Simulation summary

| Formula | Symmetry | Case | Functional | Remark | ab-plane electron-phonon resistivity at room temperature [uOhm cm] | ρc (phonon-limited, 300 K) [uOhm cm] | Electron-phonon interaction constant lambda | Electron mean free path at room temperature [nm] |
|---|---|---|---|---|---|---|---|---|
| tetragonal LaAgAl₆ | #123 | - | DFT-r2SCAN | - | 22.34 | 41.17 | 0.328 | 9.836 |
| HfTiNbCu | P4mm | on the lattice of HfTiNbAu | DFT-PBEsol | - | 43.58 | 60.45 | 0.980 | 1.928 |
| rhombohedral Sr₂Au₃Sn | #166 | - | DFT-r2SCAN | - | 28.01 | 17.13 | 0.537 | 6.805 |
| Y3GeS2 | P-3m1 | - | DFT-r2SCAN | - | 36.42 | 36.02 | 0.386 | 6.419 |
| HfZrAuAg | P4mm | - | DFT-r2SCAN | - | 16.42 | 21.17 | 0.263 | 8.421 |
| trigonal MoVN | #156 | - | DFT-r2SCAN | - | 28.42 | 20.21 | 0.906 | 2.685 |
| Nb2V2CN3 | P3m1 | - | DFT-r2SCAN | - | 46.37 | 639.1 | 0.723 | 2.333 |
| LaIr2B2C | I4/mmm | - | DFT-PBEsol | - | 12.41 | 20.71 | 0.328 | 9.768 |
| SrIn5 | P6/mmm | - | DFT-r2SCAN | - | 30.48 | 85.11 | 1.157 | 3.933 |
| tetragonal TiZr₂Si₂ | #127 | using the TiTa₂Si₂ cell parameters | DFT-PBEsol | - | 31.74 | 27.72 | 0.398 | 4.109 |
| hexagonal TaPd₃ | #194 | - | DFT-PBEsol | - | 20.66 | 31.92 | 0.310 | 10.29 |
| hexagonal Ta₅VN₆ | #174 | - | DFT-r2SCAN | doubtful | 36.82 | 39.93 | 0.108 | 18.83 |